Computed values

Within DFT-r2SCAN, the F-H complex (off-center substitutional F at the Ru site, interstitial H) in Ru [No. 194] (pair at 2.05 Å in a cell of 96 lattice sites, no bridging host atoms, 3 Ru in the first shell of F, 3 in that of H) (remark: not checked against measurements; may include binding to the vacancy beside F; the interaction reaches far, so further shells and periodic images may matter) is found to have a binding energy (positive for attraction) of 0.468 eV.